Computed values

Q: What does r2SCAN meta-GGA give for Sc3AlGaN5 (space group Imm2) (remark: doubtful: the cell and its end members may not have kept one structure)?
A: The Sc₃Al₂N₅–Sc₃Ga₂N₅ mixing energy (Immm endmembers as reference) is 3.860 meV per atom.